Q: What does vdW-DF3-opt2 give for tetragonal SnCaS2 (P4/nmm, #129) (Pmn2₁ symmetry before optimization)?
A: The energy relative to the P21/m structure is 0.00 meV/atom.

Task: estimate the r2SCAN+D3(BJ) result for orthorhombic AuKRbAs (Amm2, #38).
Answer: energy relative to the P21/m structure 5.09 meV/atom